Computed values

r2SCAN+rVV10 gives (001)-oriented polar orthorhombic Hf₀.₅Zr₀.₅O₂ (space group Pca2_1) between short-circuited (111)-oriented nickel electrodes (film of 8 cation layers, cation-ordered alloy, lattice-matched fcc Ni, sharp interfaces and one domain, cubic fluorite as the P = 0 reference, at the interface into which the polarization points) (remark: not checked against measurements) a number of contacts per unit area between film Hf and electrode Ni atoms of 17.7 per nm², a d_min(Hf_film–Ni_electrode) of 2.54 Å and a mean separation of film Hf and electrode Ni atoms in contact across the interface of 3.05 Å.